1. transition state of the gas-phase ligand exchange Ni(CH2CHCH2)Cp + SiF4 → NiCpF + SiF3CH2CHCH2, triplet pathway, step 1 of 2: ωB97X-D3(BJ) magnitude of the imaginary vibrational frequency 177 1/cm, net Hirshfeld charge on the first reactant moiety 0.16 e, fragment spin population of reactant 1 1.96
2. the transition state of the gas-phase reaction Ru(C2H5)Cp(CO)2 + SiH3OH → Ru(OSiH3)Cp(CO)2 + C2H6, singlet path, step 1 of 2; second reactant: a molecular model of a lone silanol, in its smallest model; surface modeled: silica: ωB97X-D3(BJ) magnitude of the imaginary vibrational frequency 495 1/cm, Ru–H bond length (additional bond between the reactants) 1.93 Å, Mayer bond order (MBO) of the additional Ru–H bond linking the reactants 0.17, net Hirshfeld charge on the first reactant moiety 0.53 e
3. the transition state of the gas-phase ligand exchange W((CH3)3CN)2(N(CH3)2)2 + Si2H6 → WH((CH3)3CN)2(N(CH3)2) + CH3N(CH3)SiH2SiH3, singlet path: ωB97X-D3(BJ) magnitude of the imaginary vibrational frequency 25 1/cm, W–Si bond length (additional bond between the reactants) 2.89 Å, Mayer bond order (MBO) of the additional W–Si bond linking the reactants 0.18, net Hirshfeld charge on the first reactant moiety 0.21 e
4. transition state for protolytic elimination of H2 from AlH(CH3)2 + (CH3)2NNH2 to form Al(CH3N(CH3)NH)(CH3)2 in the gas phase, via the spin-singlet route: ωB97X-D3(BJ) magnitude of the imaginary vibrational frequency 1264 1/cm, Al–H bond length (additional bond between the reactants) 1.80 Å, Mayer bond order (MBO) of the additional Al–H bond linking the reactants 0.23, net Hirshfeld charge on the first reactant moiety -0.01 e
5. second transition state in the aqueous cleavage of the Zr-O bond of Zr(OH)3-OZr(OH)3 (a cluster model of ZrO2) by HO2⁻ (keeping its O-O bond), 3 further explicit waters, etchant at 1 mol/L, a path on which the metal first binds the new group; at this point: H transfer: B3LYP-D4/C-PCM magnitude of the imaginary vibrational frequency 471 1/cm
6. transition state of the gas-phase abstraction Hf(N(CH3)2)3Cp + CH3 → Hf(CH3NCH2)(N(CH3)2)2Cp + CH4, doublet PES: ωB97X-D3(BJ) magnitude of the imaginary vibrational frequency 1306 1/cm, net Hirshfeld charge on the first reactant moiety 0.07 e, fragment spin population of reactant 1 0.43
7. transition state for gas-phase ligand exchange between SiHBr$_{3}$ and SiH$_{4}$ to give SiH$_{2}$Br$_{2}$ and SiH$_{3}$Br, singlet reaction channel: ωB97X-D3(BJ) magnitude of the imaginary vibrational frequency 254 1/cm, r(Si–Si) for the extra bond between the two reactant fragments 2.93 Å, Mayer bond order of the additional Si–Si bond between the two reactants 0.20, net Hirshfeld charge on the first reactant moiety -0.11 e
8. transition state of the gas-phase ligand exchange Rh(EtCp)(CO)2 + AlCl3 → RhCl(CO)2 + Al(EtCp)Cl2, S = 0 pathway, step 1 of 2: ωB97X-D3(BJ) magnitude of the imaginary vibrational frequency 103 1/cm, net Hirshfeld charge on the first reactant moiety 0.37 e
9. transition state for conversion of SiH$_{2}$I$_{2}$ and CH$_{3}$CH$_{2}$OH into SiH$_{2}$IOCH$_{2}$CH$_{3}$ and HI by homogeneous vapor-phase protonolysis, singlet reaction channel: ωB97X-D3(BJ) magnitude of the imaginary vibrational frequency 37 1/cm, net Hirshfeld charge on the first reactant moiety -0.28 e
10. transition state for conversion of WBr5 and H2O2 into W(OOH)Br4 and HBr by homogeneous vapor-phase protonolysis, via the spin-doublet route: ωB97X-D3(BJ) magnitude of the imaginary vibrational frequency 746 1/cm, net Hirshfeld charge on the first reactant moiety 0.01 e, fragment spin population of reactant 1 1.00
11. the transition state of the gas-phase protolysis RhCl(CO)2 + CH3C(O)OH → Rh(CH3C(O)O)(CO)2 + HCl, singlet path: ωB97X-D3(BJ) magnitude of the imaginary vibrational frequency 139 1/cm, net Hirshfeld charge on the first reactant moiety 0.17 e
12. transition state for gas-phase ligand exchange between WO(CH$_{3}$)$_{3}$F and Al(CH$_{3}$)$_{3}$ to give WO(CH$_{3}$)$_{4}$ and Al(CH$_{3}$)$_{2}$F, S = 0 pathway, step 2 of 2: ωB97X-D3(BJ) magnitude of the imaginary vibrational frequency 85 1/cm, net Hirshfeld charge on the first reactant moiety -0.14 e